Computed values

Task: estimate the r2SCAN on r2SCAN+rVV10 geometries result for a surface Zn atom (bonded to 3 O, and to C of the adsorbate; 1.0 Å below the adsorbate-free surface's top heavy atom) beside reacted AlMe3 (split into C2H6Al (on O) and CH3 (on Zn)) on hydroxylated wurtzite ZnO(0001) (5.6 bridging OH/nm²) (surface coverage 0.92 nm⁻²) (remark: the slab has an unscreened polarization field; other products may be lower).
Answer: Bader charge of Zn (ground state) 1.10 e and Bader charge of Zn (with the core hole, counting its charge) 1.68 e